Calculated properties

AlSi6C6NH (P-3m1), orbitals: Al C H N Si | r²SCAN+rVV10 | exfoliation energy 20.4 meV Å⁻² | Al s-projected share of the highest occupied states of the isolated monolayer 0.00 % | monolayer VBM Al(p) fraction 0.00 % | C s-projected share of the highest occupied states of the isolated monolayer 3 % | monolayer VBM C(p) fraction 57 % | H s-projected share of the highest occupied states of the isolated monolayer 0.00 %
Br3 Ir1 P1 S4 Sb1 (P-1) | hybrid DFT (HSE06) | computed minimum direct band gap 2.65 eV
Al3 Ge2 K6 Li1 O12 (P1) | hybrid DFT (HSE06) | computed band gap 4.86 eV
Mg3Si4O10F2 (Cc), (010) surface | r²SCAN+rVV10 | specific surface energy 1.96 J m⁻²